{"compound": "the reactant complex of the gas-phase ligand exchange Ti(CH3)Cl3 + AlH(CH3)2 → TiHCl3 + Al(CH3)3", "system": "singlet", "method": "PW6B95-D3(BJ)//ωB97X-D3(BJ)", "remark": "not checked against measurements", "enthalpy at 298 K relative to the separated reactants [kJ/mol]": -92.3}
{"compound": "product complex of the gas-phase ligand exchange Ir(acac)3 + BH3 → IrH(acac)2 + BH2OC(CH3)(CHC(CH3)(O))", "system": "singlet; acac: acetylacetonate", "method": "PBE0-D3(BJ)//ωB97X-D3(BJ)", "remark": "not checked against measurements", "enthalpy at 298 K relative to the separated reactants [kJ/mol]": -152.8}
{"compound": "pre-reaction complex for the gas-phase abstraction reaction Ti(CH3)Cl3 + OH → Ti(CH2)Cl3 + H2O", "system": "spin doublet", "method": "r2SCAN-D4//ωB97X-D3(BJ)", "remark": "not checked against measurements", "enthalpy at 298 K relative to the separated reactants [kJ/mol]": -98.3}
{"compound": "product-side complex on the gas-phase ligand-exchange pathway from In(C2H5)2(CH3) + Zn(C2H5)2 to In(C2H5)3 + Zn(C2H5)(CH3)", "system": "singlet state", "method": "PBE0-D3(BJ)//ωB97X-D3(BJ)", "remark": "not checked against measurements", "enthalpy at 298 K relative to the separated reactants [kJ/mol]": -29.9}